Calculated properties

Within MACE-MPA-0 (machine-learned potential), a neutral Se-on-Hg antisite in Cd2HgS2Se (P3m1) (under +1.6% of biaxial strain in the (0001) plane (on the ordered crystal's own axes), 24-atom cell, from the pure elements) is found to have a formation energy of 1.4 eV.

Within GGA-PBEsol, the neutral V(Si) defect (site 2 of 4) in PdNi3Si4 (Pm, #6) (32-atom cell, from the pure elements) is found to have a formation energy of 1.8 eV.

A neutral Mo vacancy (site 4 of 4) in Mo4SSe7 (Cm) (24-atom cell, from the pure elements) was studied in PBE+D3(BJ), where its formation energy equals 5.0 eV.

The neutral B(i) defect in rocksalt indium mononitride (Fm-3m, #225) (32-atom cell, In-rich) was studied in PBE+D3(BJ) (remark: doubtful: it includes the strain energy of another functional's geometry), where its formation energy equals 3.2 eV.

Within GGA-PBEsol, the neutral Ga(i) defect in ordered In0.5Ga0.25Al0.25P (Pmm2, #25) (32-atom cell, from the pure elements) is found to have a formation energy of 2.9 eV.

A neutral B vacancy in BaB6 (R-3m) (under +3% of biaxial strain in the (111) plane, 28-atom cell, Ba-rich) was studied in SevenNet-l3i5 (machine-learned potential), where its formation energy equals 2.1 eV.

A neutral Se-on-S antisite (site 1 of 3) in Mo4Se5S3 (P1) (24-atom cell, from the pure elements) was studied in SevenNet-l3i5+D3(BJ) (machine-learned potential), where its formation energy equals 0.5 eV.

Within RPBE, the neutral V(Ni) defect in ilmenite-type MnNiO3 (40-atom cell, from the pure elements) (remark: doubtful: it includes the strain energy of another functional's geometry) is found to have a formation energy of 1.8 eV.

Within r²SCAN, the neutral V(Ge) defect in GeSi11 (P3m1, #156) (48-atom cell, Si-rich) (remark: doubtful: it includes the strain energy of another functional's geometry) is found to have a formation energy of 3.8 eV.

Within GGA-PBEsol, a neutral La vacancy in La2PtZnGe2 (P-6m2) (24-atom cell, from the pure elements) is found to have a formation energy of 4.1 eV.

Within PET-OMat-S (machine-learned potential), the neutral V(P) defect (next to 2 Al and 2 Ga) in ordered Ga0.25Al0.75P0.75As0.25 (Cm, #8) (under -1% of biaxial strain in the (001) plane (on the ordered crystal's own axes), 32-atom cell, from the pure elements) is found to have a formation energy of 3.3 eV.

The neutral V(Mn) defect in MnNiP (P-62m, #189) (27-atom cell, from the pure elements) was studied in PET-OMat-S (machine-learned potential), where its formation energy equals 0.8 eV.

Within MACE-MPA-0 (machine-learned potential), a neutral N vacancy (next to 2 Sc and 4 Y) in Y2Sc2InN5 (C2/m) (30-atom cell, from the pure elements) is found to have a formation energy of 3.1 eV.

Within GGA-PBE, a neutral Ti vacancy in Ba2TiO4 (I4/mmm) (35-atom cell, from the pure elements) is found to have a formation energy of 13.3 eV.

The neutral Br(Pt) defect in PtPBr (P3m1, #156) (27-atom cell, from the pure elements) was studied in r²SCAN (remark: doubtful: it includes the strain energy of another functional's geometry), where its formation energy equals 1.6 eV.

The neutral V(Se) defect (next to 1 Hf and 2 Zr) in ordered Hf0.5Zr0.5Se2 (I-4m2, #119) (30-atom cell, from the pure elements) was studied in MACE-MPA-0 (machine-learned potential), where its formation energy equals 1.4 eV.

The neutral C(i) defect in yttrium hexaboride (Pm-3m, #221) (28-atom cell, Y-rich) was studied in DFT-LDA (remark: doubtful: it includes the strain energy of another functional's geometry), where its formation energy equals 3.3 eV.

The neutral V(Nb) defect in A15 Nb3Ga (Pm-3n, #223) (32-atom cell, Nb-rich) was studied in MACE-MPA-0 (machine-learned potential), where its formation energy equals 2.1 eV.

Within MACE-MPA-0+D3(BJ) (machine-learned potential), the neutral V(H) defect in KH2PO3S (Cm, #8) (32-atom cell, from the pure elements) is found to have a formation energy of 1.6 eV.

Within revPBE, the neutral V(Cu) defect (site 3 of 3) in AuCuSn2 (R3, #146) (24-atom cell, from the pure elements) (remark: doubtful: it includes the strain energy of another functional's geometry) is found to have a formation energy of 0.1 eV.

Within GGA-PBEsol, a neutral Ga-on-Sc antisite in Sc2GaN3 (Immm) (30-atom cell, from the pure elements) (remark: doubtful: it includes the strain energy of another functional's geometry) is found to have a formation energy of 4.1 eV.

Within MACE-MPA-0 (machine-learned potential), the neutral Te(S) defect in Mg3Cd3S3Te2Se (P31m, #157) (36-atom cell, from the pure elements) is found to have a formation energy of 0.5 eV.

Within DFT-LDA, the neutral V(Ga) defect in ordered In0.75Ga0.25Se (P3m1, #156) (32-atom cell, from the pure elements) (remark: doubtful: it includes the strain energy of another functional's geometry) is found to have a formation energy of 2.2 eV.

Within PBEsol+D3, a neutral O vacancy (2-fold site) in monoclinic KO3Cl (P21/m) (40-atom cell, from the pure elements) (remark: doubtful: it includes the strain energy of another functional's geometry) is found to have a formation energy of 1.1 eV.